compound & space group & case & method & work function [eV] \\
\hline
GaCa2GeP & No. 11 & (10-1) face, Ge termination above Ca & r2SCAN+rVV10 & 3.24 \\
ZrHoSb & No. 139 & (103) face, half a layer of Zr termination above Sb & r2SCAN+rVV10 & 3.82 \\